Simulation summary

the (105) KCo₂S₂ surface (I4/mmm) was studied in DFT (r2SCAN), where its specific surface energy equals 0.49 J/m^2.

Within r²SCAN+rVV10, the (001) Cu₃GaTe₄ surface (I4̄2m) is found to have a specific surface energy of 0.51 J/m^2.

The (111) surface of Sr2O(O3) (Cmcm) was studied in DFT (r2SCAN), where its specific surface energy equals 0.43 J/m^2.

Within DFT (r2SCAN), the (101̄1) NiTh₅N₄ surface (R3m) (spin-unpolarized) (remark: perhaps lowered by a distortion) is found to have a specific surface energy of 1.14 J/m^2.

the (101) K₂HgTe₂ surface (I4̄2d) was studied in r²SCAN+rVV10, where its specific surface energy equals 0.34 J/m^2.

the (100) CaHgSn surface (Pnma) was studied in r²SCAN+rVV10, where its specific surface energy equals 0.75 J/m^2.

the (112̄3) MgScHfTiO₆ surface (R3) was studied in DFT (r2SCAN) (remark: may be polar), where its specific surface energy equals 1.55 J/m^2.

Within r²SCAN+rVV10, the (101) alpha-tellurium dioxide surface is found to have a specific surface energy of 0.53 J/m^2.

The (101) surface of NaLiHgO2 (Cccm) was studied in DFT (r2SCAN), where its specific surface energy equals 0.29 J/m^2.

the (101̄0) Co₁₅Ni₂Pd surface (P3̄1m) was studied in DFT (r2SCAN), where its specific surface energy equals 2.32 J/m^2.

Within DFT (r2SCAN), the (011̄2) Sc₂Au₄ZnAl surface (P3̄m1) is found to have a specific surface energy of 1.45 J/m^2.

Within r²SCAN+U, the (111) surface of NdCu3Fe4O12 (Im-3) (remark: may be polar) is found to have a specific surface energy of 1.65 J/m^2.

the (130) CsCuHfS₃ surface (Cmcm) was studied in DFT (r2SCAN), where its specific surface energy equals 0.40 J/m^2.

Within DFT (r2SCAN), the (010) surface of Cd3InCr8AsSe3S12 (P1) (remark: may be polar) is found to have a specific surface energy of 0.84 J/m^2.

the (100) PdTiO₄ surface (I4₁md) was studied in DFT (r2SCAN), where its specific surface energy equals 1.08 J/m^2.

the (001) LiLu(NO₃)₄ surface (P1) was studied in DFT (r2SCAN), where its specific surface energy equals 0.13 J/m^2.

The (011) surface of Li2Pt5Al (Immm) was studied in DFT (r2SCAN), where its specific surface energy equals 1.54 J/m^2.

the (112̄1) ThNi₂Al₃ surface (P6/mmm) (spin-unpolarized) was studied in DFT (r2SCAN), where its specific surface energy equals 1.74 J/m^2.

The (311) surface of Cs2CdGe4 (F-43m) was studied in DFT (r2SCAN) (remark: perhaps lowered by a distortion), where its specific surface energy equals 0.41 J/m^2.

Within DFT (r2SCAN), the (011) LaCo₄Ru surface (Cmmm) is found to have a specific surface energy of 1.87 J/m^2.

Within DFT (r2SCAN), a (100)-oriented surface of bromargyrite (silver bromide) is found to have a specific surface energy of 0.19 J/m^2.

The (101) surface of V5O12 (I-4) was studied in DFT (r2SCAN), where its specific surface energy equals 0.43 J/m^2.

the (112̄0) Th₂COTe surface (P3m1) was studied in r²SCAN+rVV10, where its specific surface energy equals 1.21 J/m^2.

the (203̄) Ba₄Mn₂TaSbO₁₁F surface (Cm) was studied in DFT (r2SCAN) (remark: may be polar), where its specific surface energy equals 0.97 J/m^2.